Computed values

| crystal | symmetry | functional | shear modulus G [GPa] | modulus of elasticity [GPa] |
|---|---|---|---|---|
| YCu<sub>3</sub>Ni<sub>4</sub>O<sub>12</sub> | Im-3, cubic | r2SCAN | 101 | 264 |
| dirubidium chromate (Rb<sub>2</sub>CrO<sub>4</sub>) | Pnma, orthorhombic | r2SCAN | 14 | 36 |
| Ca<sub>3</sub>Ni<sub>4</sub>Mn(SO<sub>4</sub>)<sub>8</sub> | C2/m, monoclinic | r²SCAN+U | 42 | 105 |
| K<sub>3</sub>NaW<sub>2</sub>O<sub>8</sub> | C2/c, monoclinic | r²SCAN+rVV10 | 19 | 49 |
| SrSn3O4 | P-62c | r2SCAN | 23 | 59 |
| GaV<sub>3</sub>O<sub>9</sub> | C2/c, monoclinic | r²SCAN+U | 30 | 74 |
| Lu<sub>4</sub>(Te<sub>4</sub>O<sub>10</sub>)(SO<sub>4</sub>)<sub>4</sub> | P-1, triclinic | r2SCAN | 27 | 63 |
| Ba2Rh2Sn | Immm | r2SCAN | 17 | 46 |